The (100) surface of La3Mg7In4 in C2/m was studied in r2SCAN+rVV10, where its E<sub>surf</sub> equals 1.1 J/m². Within DFT-HSE06, GeO in P2<sub>1</sub>2<sub>1</sub>2<sub>1</sub> is found to have a theoretical band gap E<sub>g</sub> of 1.5 eV. Within r2SCAN+rVV10, In<sub>3</sub>PS<sub>3</sub> in Cm is found to have a net spin moment of 0.0 μ_B/atom. TlPb4Se5 in I4/mmm was studied in DFT-r2SCAN, where its net spin moment equals 0.0 μ_B/atom. Lu3Co2Ge7 in Cmmm was studied in DFT-r2SCAN, where its shear modulus equals 47 GPa and its Young's modulus equals 122 GPa. Zn<sub>5</sub>O<sub>10</sub>As<sub>2</sub> in P-1 was studied in r2SCAN+U, where its theoretical direct band gap equals 2.44 eV. Sn<sub>3</sub>Sc<sub>7</sub>N<sub>2</sub> in I4/mmm was studied in DFT-r2SCAN, where its bulk modulus B equals 97 GPa. a (010)-oriented NiBiO<sub>3</sub> surface in P2<sub>1</sub>/c was studied in r2SCAN+rVV10, where its E<sub>surf</sub> equals 1.2 J/m². chalcopyrite CdSiAs2 in I-42d was studied in HSEsol, where its static dielectric constant equals 13. Ti<sub>2</sub>Ge in P6<sub>3</sub>/mmc was studied in r2SCAN, from the Fermi surface, where its mean plasma frequency equals 0.65 eV. Within DFT-r2SCAN, a (011)-oriented Pb<sub>3</sub>Sr<sub>7</sub>N<sub>2</sub> surface in Pmna (remark: perhaps lowered by a distortion) is found to have an E<sub>surf</sub> of 0.7 J/m². a (010)-oriented Zr<sub>2</sub>SrBaO<sub>6</sub> surface in Cmmm was studied in DFT-r2SCAN, where its E<sub>surf</sub> equals 1.4 J/m². Within r2SCAN+rVV10, a (310)-oriented xenotime TmPO<sub>4</sub> surface is found to have an E<sub>surf</sub> of 1.2 J/m². VO<sub>5</sub>P in P4/n was studied in DFT-r2SCAN, where its static dielectric constant equals 12. MgB<sub>2</sub>C<sub>2</sub> in Pnnm was studied in DFT-HSE06, where its theoretical direct band gap equals 2.59 eV, its ρ equals 2.53 g/cm^3 and its energy relative to competing phases equals 7 meV/atom. InAl2P3 in Cc was studied in Boltzmann equation in r2SCAN+rVV10, where its ratio of maximum to minimum directional lattice thermal conductivity at 300 K from the Boltzmann transport equation with the r2SCAN functional equals 1.21, its κ<sub>lat</sub> along the lowest-conductivity axis (T = 300 K, BTE, r²SCAN) equals 21.52 W/m-K, its mean relative phonon linewidth at 300 K (dispersion-corrected r2SCAN) equals 0.5 % and its directionally averaged lattice thermal conductivity κ<sub>L</sub> at 300 K from the r2SCAN phonon BTE equals 24.27 W/m-K.